DFT results

[r2SCAN with the coupling to phonons] Sc2BeAl [Fm-3m]: electronic heat capacity coefficient γ_el (r2SCAN functional) = 6.20 mJ/(mol K²)
[r2SCAN with the coupling to phonons] Cu3BeP2 [P-4m2]: electronic heat capacity coefficient γ_el (r2SCAN functional) = 6.71 mJ/(mol K²)
[r2SCAN with the coupling to phonons] RhAs [Pnma]: electronic heat capacity coefficient γ_el (r2SCAN functional) = 2.88 mJ/(mol K²)
[r2SCAN with the coupling to phonons] Pt4Zn5Ge3 [P-43m]: electronic heat capacity coefficient γ_el (r2SCAN functional) = 23.91 mJ/(mol K²)
[r2SCAN with the coupling to phonons] InTaS2 [P-6m2]: electronic heat capacity coefficient γ_el (r2SCAN functional) = 5.04 mJ/(mol K²)
[r2SCAN with the coupling to phonons] Ag3O [P-31m]: electronic heat capacity coefficient γ_el (r2SCAN functional) = 1.57 mJ/(mol K²)
[r2SCAN with the coupling to phonons] Li2AlB2 [R-3m]: electronic heat capacity coefficient γ_el (r2SCAN functional) = 5.02 mJ/(mol K²)
[r2SCAN with the coupling to phonons] La10Dy2Al3Sn [Pm]: electronic heat capacity coefficient γ_el (r2SCAN functional) = 47.70 mJ/(mol K²)
[r2SCAN with the coupling to phonons] Zr2Nb2MoAl [Cmcm]: electronic heat capacity coefficient γ_el (r2SCAN functional) = 30.99 mJ/(mol K²)
[r2SCAN with the coupling to phonons] Nb6AlTe [Pm-3]: electronic heat capacity coefficient γ_el (r2SCAN functional) = 71.39 mJ/(mol K²)
[r2SCAN with the coupling to phonons] LiN [Immm]: electronic heat capacity coefficient γ_el (r2SCAN functional) = 1.06 mJ/(mol K²)
[r2SCAN with the coupling to phonons] NbBeGa2 [I4/mmm]: electronic heat capacity coefficient γ_el (r2SCAN functional) = 3.48 mJ/(mol K²)